F-terminated amorphous SiO2 (4.1 F nm⁻²), reaction MoCl5 → MoCl4* + Cl*, 1.45 nm² cell, gas at 10 Pa / transition-state theory on HSE06-D3(BJ)//r²SCAN+rVV10 (remark: r2SCAN+rVV10 missed its lab check on sticking probabilities; one patch of a glass that a learned potential made; the slab has a lower form; with estimated vibrations) / log10 of the net turnover frequency in s⁻¹ at 150 °C, neglecting competing reactions: -25.7 / log10 of the net turnover frequency in s⁻¹ at 250 °C, neglecting competing reactions: -21.0 / log10 of the net turnover frequency in s⁻¹ at 350 °C, neglecting competing reactions: -17.8 / log10 of the net turnover frequency in s⁻¹ at 450 °C, neglecting competing reactions: -15.5
SiClI3 adsorbed on Ru/Si-terminated CsCl-type RuSi(110) / rev-vdW-DF2 (remark: this method missed its lab check; some starts fell apart, so it may be short-lived) / binding energy to the surface (negative if bound): -1.23 eV / energy of formation from HCl(g), SiH4(g), HI(g) and H2(g): -3.98 eV
(2×1)-reconstructed Si0.5Ge0.5(100) surface with each dimer atom terminated by one hydrogen atom, etch step (*Ge)2(*SiH)GeH + F(g) → (*Ge)2(*SiH)Ge• + HF(g) (F• taking H), 1.22 nm² cell / HSE06-D3(BJ)//r²SCAN+rVV10 with a ωB97M-V cluster correction (remark: r2SCAN+rVV10 missed its lab check on barriers; no saddle was found; one random arrangement of the alloy; semilocal DFT tends to lower or remove radicals' barriers) / overall activation energy (maximum energy rise from any state to any later state, desorption included): 0.17 eV
gas-phase reaction [YCl3]2 → 2 YCl3 / ωB97M-V//PBE0-D3(BJ) (remark: not checked against measurements) / dissociation enthalpy at 298 K: 209.4 kJ/mol / ΔGr at 298 K and 1 bar: 159 kJ/mol / ΔGr at 500 K and 1 bar: 122 kJ/mol / ΔGr at 700 K and 1 bar: 85 kJ/mol
Si-terminated bare CoSi2(111) surface (outermost trilayer Si-Co-Si), surface Co atom (bonded to 7 Si, and to Ta of the adsorbate; 0.3 Å below the adsorbate-free surface's top heavy atom) beside intact adsorbed TaCl5, coverage 0.91 per nm² / r²SCAN+rVV10 (remark: at best metastable, as a reacted form is lower) / length of the shortest cobalt–silicon bond: 2.23 Å / longest Co-Si bond distance: 2.51 Å / Co(surface)-Ta(adsorbate) bond distance: 2.58 Å
a-InGaZnO4 (low density, 5.53 g/cc), O atom (of a hydroxyl; neighbours In at 2.19 Å (which has 6 O), In at 2.20 Å (6 O); H at 0.965 Å; 0.97 Å from the defect) at interstitial H (charge +1; as a hydroxyl; nearest metals In at 2.7 Å, In at 2.7 Å, Ga at 2.9 Å, In at 3.6 Å and Ga at 4.0 Å) / r2SCAN (remark: such values missed their lab check; a learned potential made the glass; the sign means little, as η is near 1) / NQCC C_Q for ¹⁷O: -6.31 MHz / EFG asymmetry parameter η: 0.90
polar orthorhombic HfO2 (space group Pca2₁), clamped to the polar phase's (111) plane at +1% biaxial strain, in its own lowest orientation / LDA (remark: not checked against measurements) / smallest of the three pseudocubic lattice parameters: 4.997 Å / length of the middle pseudocubic axis: 5.013 Å / max(apc, bpc, cpc): 5.206 Å
the gas-phase dissociative electron attachment e⁻ + MeNHNH2 → NHMe⁻ + NH2, parent molecule: methylhydrazine / CCSD(T)//ωB97X-D3(BJ) (remark: not checked against measurements) / thermodynamic threshold energy at 0 K: 2.22 eV
pristine tungsten (110) substrate, N atom (in C2H6N; bonded to 2 C, and to 2 W of the surface) of the adsorbed product of the step Ti(NMe2)4 → Ti(NMe2)3* + NMe2*, coverage 0.88 per nm² / RPBE ΔSCF on r²SCAN+rVV10 geometries (remark: its lab check passed, but had no case like this; the product may have lower forms) / binding energy of the N 1s photoemission line (zero at the Fermi level, calibrated using one measured line): 398.68 eV
Al3Ir (space group P63/mmc), jump of one host Al atom into a neighboring Al vacancy, 2.64 Å jump with fractional vector 0, 0, 0.34, from the 4f Al site to an equivalent one / RPBE + a wind-force scattering model (remark: the same calculation in r2SCAN missed its lab check; the lattice has imaginary phonons in one or more functionals; the scattering model may not suit this case; its sign is often wrong in transition metals) / K (= Z*w·ρ, j ∥ jump direction, negative along the electron flow): -193 micro-ohm cm
SiCl3OC(CH3)(CHC(CH3)(O))* → acac* + SiCl3* on Co/Si-terminated CoSi(100), acac: acetylacetonate / harmonic transition-state theory on r²SCAN+rVV10//rev-vdW-DF2 (remark: the same calculation in rev-vdW-DF2 missed its lab check on barriers; only an estimate, as no saddle converged; the slab's lower magnetic state isn't used) / log10 of the reverse rate constant in s⁻¹ at 300 °C, per site at unit coverages: 0.3 / log10 of the reactive sticking coefficient at 300 °C: 0.0
monoclinic P21/c Hf0.5Zr0.5O2 with 3.12% Si substitution on the cation sublattice and 1.56% uncompensated vacancies on the O sublattice, stress-free, one quasi-random Zr16Hf15SiO63 cell / PBEsol (remark: not checked against measurements) / relative energy (polar Pca2_1 phase = 0): -39.5 meV per formula unit